Computed values

When SnHgCuAgSe₄ (space group Ama2) is calculated with DFT-PBEsol, the density of states N(E) averaged over approximately EF ± 0.4 eV is 0.305 states/eV per atom and the relative energy E_rel (reference: I-4 ordering) is 40.24 meV per atom.
We ran DFT-PBEsol on Mn₄V₂GeSi (space group P4/mmm) (P4/mmm configuration, 100% heteroatomic pairs) and found that its density of states N(E) averaged over approximately EF ± 0.4 eV is 0.733 states/eV per atom, its spin polarization ratio near the Fermi energy is -39.44 % and its largest on-site spin moment is 0.599 Bohr magnetons.
When C14 Laves phase Co₂Ta (+1% equibiaxial strain in (0001)) is calculated with mBEEF, the density of states N(E) averaged over approximately EF ± 0.4 eV is 1.299 states/eV per atom.
We ran DFT-HSE06 on Hf2Zr2RuRh3 (space group Cm) and found that its density of states N(E) averaged over approximately EF ± 0.4 eV is 0.325 states/eV per atom.
When Ni2Pd4Cu3Sn3 (space group P3m1) (at 4 GPa) is calculated with DFT-r2SCAN, the density of states N(E) averaged over approximately EF ± 0.4 eV is 0.444 states/eV per atom.
When Ge₅Se₆ (space group R-3m) is calculated with MS-B86bl, the density of states N(E) averaged over approximately EF ± 0.4 eV is 0.445 states/eV per atom.
When Zn₄CuCaBaGe₃ (space group P-4m2) (+3% equibiaxial strain in (001)) is calculated with DFT-r2SCAN, the density of states N(E) averaged over approximately EF ± 0.4 eV is 0.325 states/eV per atom, the strain energy is 9.069 meV per atom and the average in-plane stress (tensile positive) is 2.353 GPa.
When SiSb₂Te₄ (space group R3m) (R3m configuration, 10% heteroatomic pairs) is calculated with DFT (LDA), the density of states N(E) averaged over approximately EF ± 0.4 eV is 0.364 states/eV per atom.